1. tetragonal AcOBr (actinium oxybromide) (No. 129), p-type conduction: HSE06 with spin–orbit coupling Seebeck coefficient at 600 K (doping 1e+18 per cm³) 651 μV/K, Seebeck coefficient at 600 K (doping 1e+19 per cm³) 454 μV/K, Seebeck coefficient at 600 K (doping 1e+20 per cm³) 273 μV/K, Seebeck coefficient at 600 K (doping 1e+21 per cm³) 138 μV/K
2. monoclinic BaC2 (barium carbide) (No. 15), p-type conduction: r2SCAN with spin–orbit coupling Seebeck coefficient at 600 K (doping 1e+18 per cm³) 821 μV/K, Seebeck coefficient at 600 K (doping 1e+19 per cm³) 623 μV/K, Seebeck coefficient at 600 K (doping 1e+20 per cm³) 424 μV/K, Seebeck coefficient at 600 K (doping 1e+21 per cm³) 229 μV/K
3. rhombohedral Si5O(PO4)6 (silicon oxide phosphate) (No. 148), electron carriers: HSE06 with spin–orbit coupling Seebeck coefficient at 600 K (doping 1e+18 per cm³) -505 μV/K, Seebeck coefficient at 600 K (doping 1e+19 per cm³) -309 μV/K, Seebeck coefficient at 600 K (doping 1e+20 per cm³) -132 μV/K
4. triclinic KNaS2O7 (No. 2), p-type conduction: r2SCAN with spin–orbit coupling (remark: The holes are so heavy that they may hop rather than move in bands, which the calculation assumes) Seebeck coefficient at 600 K (doping 1e+18 per cm³) 844 μV/K, Seebeck coefficient at 600 K (doping 1e+19 per cm³) 646 μV/K, Seebeck coefficient at 600 K (doping 1e+20 per cm³) 448 μV/K, Seebeck coefficient at 600 K (doping 1e+21 per cm³) 248 μV/K